Calculated properties

## sulfur substituting for Cu at the (211) twin boundary in θ-CuAl$_2$, solute coverage 1.36 atoms/nm²
RPBE results
remark: not checked against measurements; may include another fault beside the boundary
segregation energy relative to the equivalent site in bulk CuAl$_2$ (negative if bound), most stable site: -0.46 eV

## rutile SnO2 (space group P42/mnm), F on O's site next to In on Sn's site, charge +1, spin 1/2, about Cs symmetry, nucleus: In with 5 O at 2.06 to 2.29 Å and 1 F at 2.32 Å, part of the defect, 2.29 Å from the atom with the most spin
r2SCAN on HSE06 geometries results
remark: the isotropic part lacks core polarization
indium-115 isotropic HFC constant: -58.3 MHz
anisotropic ¹¹⁵In hyperfine interaction constant b (A∥ = a + 2b): -1.91 MHz

## reaction Ir(EtCp)(cod)* → Ir(cod)* + (EtCp)* on Ir(211) precovered with 1.1 (EtCp) per nm², 1.82 nm² cell, cod: 1,5-cyclooctadiene
harmonic transition-state theory on RPBE//rev-vdW-DF2 results
remark: the barrier may be far too high, as the path may not begin at the reactant's lowest pose; the layer rearranges into a higher form than its reference, and a lower one may exist; the search may have missed a lower arrangement of the layer; the path may rise further; any barrier to entering the layer is left out; only an estimate, as no saddle converged; may be too fast, as any rise to the separated fragments isn't counted
log₁₀ of the reaction probability per gas-surface collision at 300 °C, without blocking by the layer: -19.6

## bare NiSi(010), in the setting Pnma, whose b is the shortest axis, N atom (in C6H18N3Sn; bonded to 2 C and Sn) of reacted Sn(NMe2)4 (split into C6H18N3Sn (on Ni and Si) and C2H6N (on Si)), coverage 0.44 per nm²
PBEsol ΔSCF on r2SCAN+rVV10 geometries results
remark: its lab check passed, but had no case like this; the thin slab distorts; the surface is metastable, as it has a lower form; other products may be lower; a charge-transfer final state, so the main line may lie higher
N 1s core-level binding energy relative to E$_F$ (calibrated against one experimental peak): 398.12 eV

## gaseous V(SH)2, name: bis(sulfanyl)vanadium
binary-encounter-Bethe (BEB) theory on G0W0 levels//ωB97X-D3(BJ) results
remark: not checked against measurements
electron collisional ionisation rate coefficient in a Maxwellian plasma with kT_e = 2 eV: 6.3e-16 m³/s
electron collisional ionisation rate coefficient in a Maxwellian plasma with kT_e = 3 eV: 4.5e-15 m³/s
electron collisional ionisation rate coefficient in a Maxwellian plasma with kT_e = 5 eV: 2.5e-14 m³/s
electron collisional ionisation rate coefficient in a Maxwellian plasma with kT_e = 10 eV: 1.1e-13 m³/s

## reaction of SiH$_2$Cl$_2$ with CH$_3$SH to form SiHCl$_2$SCH$_3$ and H$_2$ in the gas phase
r2SCAN-D4//ωB97X-D3(BJ) results
heat of reaction ΔH at 298 K: -59.9 kJ mol⁻¹

## H$_2$O$_2$(ads) on clean Ta(110), coverage 0.81 per nm², reacted: split into 2 × OH (on Ta), 1 O-O bond opened
r2SCAN+rVV10 results
shortest adsorbate–surface O–Ta distance: 2.18 Å

## splitting of surface-bound HCOOH into surface-bound CHOH and O on the ruthenium (0001) surface already carrying 1.9 cyclopentadienyl ligands per square nanometer, 1.59 nm² surface supercell
RPBE//rev-vdW-DF2 results
remark: any barrier to entering the layer is left out
TS energy vs. gas-phase reactant: 1.06 eV

## noncentrosymmetric orthorhombic Pca2₁ polymorph of Hf$_{0.5}$Zr$_{0.5}$O$_2$, (011) thin film, in-plane biaxial strain -1%, one Hf$_{16}$Zr$_{16}$O$_{64}$ quasirandom supercell, homogeneous ferroelectric switching with the path passing through the tetragonal polymorph
GGA-PBEsol results
remark: not checked against measurements
ferroelectric switching barrier: 58.0 meV per formula unit
ferroelectric polarization P$_s$ along c, half of the total reversal 2P_s: 56.6 μC/cm2

## the gas-phase oxidative addition PtCl2(CO) + HF → PtHCl2F(CO)
ωB97M-V//ωB97X-D3(BJ) results
remark: this method missed its lab check on transition metals' reaction enthalpies; a species has a lower, rearranged form
heat of reaction ΔH at 298 K: 63.1 kJ mol⁻¹
Gibbs free energy change for the reaction at 100 °C and 1 bar: 115.1 kJ mol⁻¹
Gibbs free energy change for the reaction at 200 °C and 1 bar: 128.8 kJ mol⁻¹
Gibbs free energy change for the reaction at 300 °C and 1 bar: 142.4 kJ mol⁻¹
Gibbs free energy change for the reaction at 400 °C and 1 bar: 155.8 kJ mol⁻¹

## β-Ga2O3 (space group C2/m), interstitial C, charge +1, spin 1/2, about C1 symmetry, nucleus: Ga with 6 O at 1.92 to 2.14 Å, 4.58 Å from the atom with the most spin
DD-PBE0 on HSE06 geometries results
remark: this charge is never the stable one
e²qQ/h for ⁶⁹Ga: 13.2 MHz
spin density integrated over the atom's Voronoi cell: 0.004 electrons

## GaN, S–vacancy defect pair (S$_{\mathrm{N}}$–V$_{\mathrm{Ga}}$), charge +1, spin 3/2, about C3v symmetry, nucleus: S with 3 Ga at 2.29 Å, part of the defect, 3.04 Å from the atom with the most spin
PBEsol on HSE06 geometries results
remark: the ground state is unsure; the isotropic part lacks core polarization
A$_{iso}$(³³S): 25.3 MHz
dipolar part T of the ³³S hyperfine tensor (A∥ = A$_{iso}$ + 2T): 2.85 MHz

## free-standing HfO$_2$ slab (parent phase: polar orthorhombic Pca21, orientation: (111), cation layers: 6), polar axis c, with 1 × (OH⁻ added on the positive face and H⁺ added on the negative face), doped with 1 Si for Hf per 45 Å² cell, dopants in the middle layers
r2SCAN+rVV10 results
remark: not checked against measurements; sensitive to the arrangement of H; its sign can depend on which middle layer the dopants took
change in vacuum-level discontinuity on dopant incorporation (surface with positive polarization charge minus surface with negative polarization charge): 0.34 eV

## reactant complex of the gas-phase abstraction Pt(CH3)2(cod) + Br → Pt(cyclo[CH2CH2CHCHCH2CHCHCH])(CH3)2 + HBr, doublet; cod: 1,5-cyclooctadiene
r2SCAN-D4//ωB97X-D3(BJ) results
remark: not checked against measurements
enthalpy relative to the separated reactants at 298 K: -116.6 kJ mol⁻¹

## gaseous WCpH, name: (cyclopentadienyl)hydridotungsten
G0W0@ωB97X-D3(BJ)//ωB97X-D3(BJ) results
remark: not checked against measurements
binding energy of the occupied level numbered 7 from the HOMO, degenerate sets counted once: 10.5 eV
binding energy of the occupied level numbered 8 from the HOMO, degenerate sets counted once: 13.4 eV
binding energy of the occupied level numbered 9 from the HOMO, degenerate sets counted once: 13.6 eV
binding energy of the occupied level numbered 10 from the HOMO, degenerate sets counted once: 13.9 eV
binding energy of the occupied level numbered 11 from the HOMO, degenerate sets counted once: 14.3 eV
binding energy of the occupied level numbered 12 from the HOMO, degenerate sets counted once: 14.3 eV

## H_i in a-In-Ga-Zn-O (In:Ga:Zn = 10:1:1), sample #1, 177 atoms
HSE06 + transition-state theory with r2SCAN prefactors results
remark: a learned potential made the glass; the activation energy is too high, to judge by measurements
lg(D$_0$ / cm² s⁻¹), charge state +1, Arrhenius fit over 100–400 °C: -0.7